Calculated properties

1. MoCo3Si2Ge2 (space group P1): WC (remark: doubtful: it includes the strain energy of another functional's geometry) excess enthalpy over a mechanical mixture of R3 MoCo3Si4 and R3 MoCo3Ge4 11.14 meV/atom
2. tetragonal ZnV2O4 (space group #141), point defect Mo_V, on 1 of 8 sublattice sites: DFT (PBEsol) average DOS within approximately ±0.4 eV of the Fermi level 0.569 states/eV per atom, degree of spin polarisation around EF -2.55 %, total spin magnetic moment of the cell 0.203 Bohr magnetons, maximum atom-resolved spin moment 1.468 Bohr magnetons
3. tetragonal Ca5Mg(110) slab (space group #123), 5.6 Å slab: HSE06 hybrid DFT (remark: doubtful) average DOS within approximately ±0.2 eV of the Fermi level 0.851 states/eV per atom
4. tetragonal Y5Ag (space group #123): DFT (PBEsol) average DOS within approximately ±0.4 eV of the Fermi level 1.423 states/eV per atom
5. hexagonal Y3Ni2CuAl3(10-10) slab (space group #189), 12.1 Å slab: r2SCAN meta-GGA surface energy γ 1.6 J/m²
6. rhombohedral Y8C3NS4 (space group #166), point defect V_S^{×} (site 1 of 2), 32-site supercell: HSE06 hybrid DFT average DOS within approximately ±0.4 eV of the Fermi level 0.161 states/eV per atom
7. monoclinic Tl2Se3(010) slab (space group #15), 12.6 Å slab: GAM (remark: doubtful: it includes the strain energy of another functional's geometry) surface energy γ 0.1 J/m²
8. Be2SeTe (space group I-42d): PET-MAD-S 1.6 (machine-learned potential) V/N 20 Å³ per atom
9. orthorhombic ordered Cd0.5Zn0.5Se0.5Te0.5 (space group #24), point defect Hg_Zn, on 1 of 8 sublattice sites: r2SCAN meta-GGA ΔE_sub 1.0 eV
10. orthorhombic K2LiGaAs2 (space group #64): HSE06 hybrid DFT calculated band gap 1.5 eV
11. LaAuIn5 (space group P4/mmm), neutral La-on-In antisite (12-fold site), 28-atom cell: r²SCAN+SOC average DOS within approximately ±0.4 eV of the Fermi level 0.405 states/eV per atom
12. tetragonal ordered W0.5Mo0.5Pd2(101) slab (space group #123), 10.6 Å slab: r²SCAN+SOC surface energy γ 2.2 J/m²
13. trigonal Mg3RhAg2(10-10) slab (space group #164), 7.8 Å slab: HSE06 hybrid DFT E_vac − EF 3.8 eV
14. hexagonal Pd5Zn(10-10) slab (space group #189), 8.2 Å slab: r²SCAN+D3(BJ) E_vac − EF 4.6 eV
15. cubic Sc3SiC (space group #221), point defect Sn_Si, on 1 of 7 sublattice sites: PET-OMat-S (machine-learned potential) ΔE_sub -0.5 eV
16. tetragonal WNi2Cu (space group #123): DFT-LDA C13 230.2 GPa, C33 303.2 GPa, C44 168.9 GPa, ν_VRH 0.325, polycrystalline longitudinal sound velocity 5.559 km/s, polycrystalline shear wave velocity 2.831 km/s